Computed values

[GGA-PBEsol] YScBN3 (No. 44): CBM effective mass = 0.44 mₑ
[PBE+D3] Ca2In2O5 (Ima2) (remark: doubtful: the differences between the cells may be largely numerical noise or rounding): CBM effective mass = 0.33 mₑ
[WC] chalcopyrite-type zinc germanium diphosphide, +0.5% uniaxial strain along [001]: CBM effective mass = 0.35 mₑ
[GGA-PBE] yttrium orthoniobate (YNbO4) (No. 115) (remark: doubtful): CBM effective mass = 0.65 mₑ